First-principles data

crystal & space group & system & method & remark & result \\
\hline
Si2N2O & - & PKA on the O sublattice, sinoite structure, axes c < b < a, bonded to 2 Si, 200-atom cell at 0 K, kicked about 3° off the line of one of its bonds, away from that neighbour, 29° from pointing at a bonded neighbour, 99° from the c axis, on a line that passes 0.5 Å from the N atom 2.7 Å ahead, one trajectory after a recoil of 20.6 eV & r²SCAN molecular dynamics & - & distance of the struck atom from its site (at 28.94 fs) 1.97 Å; distance of the struck atom from its site (at 41.24 fs) 2.37 Å; distance of the struck atom from its site (at 62.98 fs) 2.72 Å; distance of the struck atom from its site (at 94.5 fs) 2.69 Å; distance of the struck atom from its site (at 140.48 fs) 2.83 Å; distance of the struck atom from its site (at 210.88 fs) 3.16 Å \\
Si3N4 & - & PKA on the N sublattice, β-Si3N4 structure, off the threefold axes, bonded to 3 Si, 182-atom cell at 0 K, kicked about 3° off the line of one of its bonds, towards that neighbour, 3° from pointing at a bonded neighbour, 90° from the c axis, on a line that passes 0.1 Å from the Si atom 1.7 Å ahead, one trajectory after a recoil of 46.9 eV & r²SCAN molecular dynamics & - & distance of the struck atom from its site (at 26.1 fs) 1.42 Å; distance of the struck atom from its site (at 38.65 fs) 1.71 Å; distance of the struck atom from its site (at 59.4 fs) 0.83 Å; distance of the struck atom from its site (at 86.71 fs) 0.98 Å; distance of the struck atom from its site (at 129.64 fs) 0.39 Å; distance of the struck atom from its site (at 195.66 fs) 0.41 Å \\
Al2O3 & - & PKA on the Al sublattice, corundum structure, bonded to 6 O, 190-atom cell at 0 K, kicked along [0.57 0.43 -1 -0.31], 3° from pointing at a bonded neighbour, on a line that passes 0.1 Å from the O atom 1.9 Å ahead, one trajectory after a recoil of 39.1 eV & r²SCAN molecular dynamics & - & distance of the struck atom from its site (at 36.37 fs) 0.99 Å; distance of the struck atom from its site (at 53.55 fs) 0.89 Å; distance of the struck atom from its site (at 81.15 fs) 0.54 Å; distance of the struck atom from its site (at 122.17 fs) 0.23 Å; distance of the struck atom from its site (at 181.43 fs) 0.08 Å \\
AlN & P63mc & PKA on the N sublattice, wurtzite structure, bonded to 4 Al, 192-atom cell at 0 K, kicked about 3° off the line of one of its bonds, away from that neighbour, 68° from pointing at a bonded neighbour, 106° from the c axis, on a line that passes 1.4 Å from the N atom 4.1 Å ahead, one trajectory after a recoil of 22.6 eV & r²SCAN molecular dynamics & - & distance of the struck atom from its site (at 26.63 fs) 3.30 Å; distance of the struck atom from its site (at 38.9 fs) 4.20 Å; distance of the struck atom from its site (at 58.54 fs) 4.65 Å; distance of the struck atom from its site (at 89.65 fs) 4.96 Å; distance of the struck atom from its site (at 129.98 fs) 4.62 Å; distance of the struck atom from its site (at 195.15 fs) 4.81 Å \\
SiC & F-43m & PKA on the C sublattice, bonded to 4 Si, 184-atom cell at 0 K, kicked about 3° off [110], 33° from pointing at a bonded neighbour, on a line that passes 0.2 Å from the C atom 3.1 Å ahead, one trajectory after a recoil of 24.8 eV & r²SCAN molecular dynamics & - & distance of the struck atom from its site (at 23.71 fs) 2.75 Å; distance of the struck atom from its site (at 35.97 fs) 3.56 Å; distance of the struck atom from its site (at 54.97 fs) 4.00 Å; distance of the struck atom from its site (at 81.02 fs) 3.91 Å; distance of the struck atom from its site (at 121.04 fs) 2.98 Å; distance of the struck atom from its site (at 181.61 fs) 2.10 Å \\
HfO2 & - & PKA on the O sublattice, monoclinic baddeleyite structure, axes a < b < c, β = 99°, bonded to 4 Hf, 192-atom cell at 0 K, kicked about 3° off [010], 48° from pointing at a bonded neighbour, on a line that passes 0.4 Å from the O atom 2.7 Å ahead, one trajectory after a recoil of 24.8 eV & r²SCAN molecular dynamics & may be off, as a trajectory didn't conserve energy well & distance of the struck atom from its site (at 27.67 fs) 2.67 Å; distance of the struck atom from its site (at 41.95 fs) 2.31 Å; distance of the struck atom from its site (at 61.78 fs) 1.97 Å; distance of the struck atom from its site (at 95.37 fs) 1.12 Å; distance of the struck atom from its site (at 140.69 fs) 0.09 Å; distance of the struck atom from its site (at 208.19 fs) 0.13 Å \\
Ge & Fd-3m & PKA on the Ge sublattice, bonded to 4 Ge, 144-atom cell at 0 K, kicked along [-1 -0.52 -0.09], 43° from pointing at a bonded neighbour, on a line that passes 1.2 Å from the Ge atom 3.8 Å ahead, one trajectory after a recoil of 17.2 eV & r²SCAN molecular dynamics & - & distance of the struck atom from its site (at 6.33 fs) 0.42 Å; distance of the struck atom from its site (at 8.05 fs) 0.54 Å; distance of the struck atom from its site (at 11.58 fs) 0.76 Å; distance of the struck atom from its site (at 19.24 fs) 1.20 Å; distance of the struck atom from its site (at 27.63 fs) 1.63 Å; distance of the struck atom from its site (at 41.17 fs) 2.28 Å \\
Si & Fd-3m & PKA on the Si sublattice, bonded to 4 Si, 144-atom cell at 0 K, kicked along [-0.49 -1 -0.87], 56° from pointing at a bonded neighbour, on a line that passes 1.4 Å from the Si atom 3.6 Å ahead, one trajectory after a recoil of 18.8 eV & r²SCAN molecular dynamics & - & distance of the struck atom from its site (at 3.99 fs) 0.45 Å; distance of the struck atom from its site (at 5 fs) 0.56 Å; distance of the struck atom from its site (at 8.14 fs) 0.90 Å; distance of the struck atom from its site (at 11.4 fs) 1.23 Å; distance of the struck atom from its site (at 17.07 fs) 1.79 Å; distance of the struck atom from its site (at 24.42 fs) 2.45 Å \\
MgO & Fm-3m & recoiling Mg atom, bonded to 6 O, 184-atom cell at 0 K, kicked about 3° off [110], 43° from pointing at a bonded neighbour, on a line that passes 0.1 Å from the Mg atom 3.0 Å ahead, one trajectory after a recoil of 35.7 eV & r²SCAN molecular dynamics & - & distance of the struck atom from its site (at 3.34 fs) 0.56 Å; distance of the struck atom from its site (at 4.69 fs) 0.77 Å; distance of the struck atom from its site (at 6.76 fs) 1.09 Å; distance of the struck atom from its site (at 10.54 fs) 1.58 Å; distance of the struck atom from its site (at 15.17 fs) 1.98 Å; distance of the struck atom from its site (at 23.27 fs) 2.13 Å \\
SiGe & F-43m & recoiling Ge atom, bonded to 4 Si, 144-atom cell at 0 K, kicked along [0.17 -1 0.01], 48° from pointing at a bonded neighbour, on a line that passes 1.6 Å from the Si atom 4.3 Å ahead, one trajectory after a recoil of 18.8 eV & r²SCAN molecular dynamics & - & distance of the struck atom from its site (at 58.5 fs) 3.20 Å; distance of the struck atom from its site (at 89.19 fs) 3.87 Å; distance of the struck atom from its site (at 132.49 fs) 3.86 Å; distance of the struck atom from its site (at 196.61 fs) 3.99 Å; distance of the struck atom from its site (at 299.43 fs) 5.17 Å; distance of the struck atom from its site (at 445.98 fs) 5.43 Å \\
SiO2 & - & PKA on the Si sublattice, α-quartz structure, bonded to 4 O, 180-atom cell at 0 K, kicked along [0.5 0.5 -1 -0.51], 36° from pointing at a bonded neighbour, on a line that passes 0.7 Å from the O atom 3.4 Å ahead, one trajectory after a recoil of 39.1 eV & r²SCAN molecular dynamics & - & distance of the struck atom from its site (at 3.43 fs) 0.54 Å; distance of the struck atom from its site (at 4.85 fs) 0.73 Å; distance of the struck atom from its site (at 7.2 fs) 1.00 Å; distance of the struck atom from its site (at 10.96 fs) 1.38 Å; distance of the struck atom from its site (at 16.38 fs) 1.86 Å; distance of the struck atom from its site (at 24.28 fs) 2.33 Å \\
GaAs & F-43m & PKA on the As sublattice, bonded to 4 Ga, 144-atom cell at 0 K, kicked about 3° off [110], 33° from pointing at a bonded neighbour, on a line that passes 0.2 Å from the As atom 4.0 Å ahead, one trajectory after a recoil of 27.1 eV & r²SCAN molecular dynamics & - & distance of the struck atom from its site (at 61.53 fs) 3.26 Å; distance of the struck atom from its site (at 90.04 fs) 4.12 Å; distance of the struck atom from its site (at 133.11 fs) 5.19 Å; distance of the struck atom from its site (at 200.15 fs) 5.36 Å; distance of the struck atom from its site (at 305.67 fs) 5.42 Å; distance of the struck atom from its site (at 455.54 fs) 4.72 Å \\